Computed values

At the transition-state theory on HSE06-D3(BJ)//r2SCAN+rVV10 level, the reaction SiMe3(NMe2) → SiMe3* + NMe2* (with further changes of bonds; SiMe3(NMe2) = (dimethylamino)trimethylsilane) on amorphous HfO2 with 6.7 OH per nm² (1.19 nm² cell, gas at 10 Pa) (remark: r2SCAN+rVV10 missed its lab check on sticking probabilities; one patch of a glass that a learned potential made; other bonds change too; the product can fall back, so it assumes a further step that takes 1 s; with estimated vibrations) shows a log10 of the net rate per site in s⁻¹, ignoring competing reactions (150 °C) of -8.3, a log10 of the net rate per site in s⁻¹, ignoring competing reactions (250 °C) of -7.3, a log10 of the net rate per site in s⁻¹, ignoring competing reactions (350 °C) of -6.7 and a log10 of the net rate per site in s⁻¹, ignoring competing reactions (450 °C) of -6.7.

At the transition-state theory on optB88-vdW//r2SCAN+rVV10 level, the reaction AcOH → OAc* + H* (by O-H scission, opening one of the surface's Si-O bonds; AcOH = acetic acid) on SiOCH model surface of methylated a-SiO2 (2.8 Si-CH3/nm², 1.4 OH/nm²) (1.45 nm² supercell, gas pressure 10 Pa) (remark: r2SCAN+rVV10 missed its lab check on sticking probabilities; a lower, reacted state exists; one patch of a glass that a learned potential made; the product can fall back, so it assumes a further step that takes 1 s; the slab may have a lower form; with estimated vibrations) shows a log10 of the net rate per site in s⁻¹, ignoring competing reactions (150 °C) of -14.6, a log10 of the net rate per site in s⁻¹, ignoring competing reactions (250 °C) of -14.6, a log10 of the net rate per site in s⁻¹, ignoring competing reactions (350 °C) of -14.5 and a log10 of the net rate per site in s⁻¹, ignoring competing reactions (450 °C) of -14.5.

According to transition-state theory on rev-vdW-DF2//r2SCAN+rVV10, the reaction [C2F3O2]* + Mo(CO)6 → [C2F3O2]Mo(CO)5* + CO at a full inhibitor layer of CF3COOH (bound by CF3COOH + NH2* → C2O2F3* + NH3; 3.4 per nm²) on a-Si3N4 slab terminated by NH2 (4.3 nm⁻²) and NH (4.3 nm⁻²) (1.16 nm² supercell, gas pressure 10 Pa) (remark: not checked against measurements; its edge-sharing tetrahedra may be unusually reactive; one patch of a glass that a learned potential made; the slab has a lower form; with estimated vibrations) has a log10 of the net rate per site in s⁻¹, ignoring competing reactions (150 °C) of -12.4, a log10 of the net rate per site in s⁻¹, ignoring competing reactions (250 °C) of -10.0 and a log10 of the net rate per site in s⁻¹, ignoring competing reactions (350 °C) of -8.4.

At the transition-state theory on optB88-vdW//r2SCAN+rVV10 level, the reaction MoCl5 → MoCl4* + Cl* at a full inhibitor layer of butylamine (bound by BuNH2 → C4H10N* + ½ H2; 6.1 per nm²) on clean W(110) surface (1.48 nm² supercell, gas pressure 10 Pa) (remark: not checked against measurements; each molecule is taken to wait as the bound ion; from a constrained structure, not a true saddle; the adsorbed precursor is ionized, so this holds only at about one per cell; the final products' energy is unknown; the top may be a constrained point on the way into the layer; with estimated vibrations) shows a log10 of the net rate per site in s⁻¹, ignoring competing reactions (250 °C) of -19.0, a log10 of the net rate per site in s⁻¹, ignoring competing reactions (400 °C) of -14.3 and a log10 of the net rate per site in s⁻¹, ignoring competing reactions (550 °C) of -11.9.